crystal & symmetry & theory & unscreened free-carrier plasma energy ħω_p [eV] & lowest of the three principal unscreened plasma energies [eV] & lowest plasmon frequency [eV] & plasmonic quality factor −ε$_1$/ε$_2$ at 633 nm & solar absorptivity of the opaque material [%] & fraction of daylight transmitted by a 10-nm-thick film [%] \\
\hline
Ca4Cu3Ge & Pmm2 & DFT (r2SCAN) & 3.24 & 2.08 & 10.97 & 0.40 & 43 & 42 \\
CaIn8 & I4/mmm & DFT (r2SCAN) & 5.85 & 5.73 & 11.11 & 1.7 & 15 & 13 \\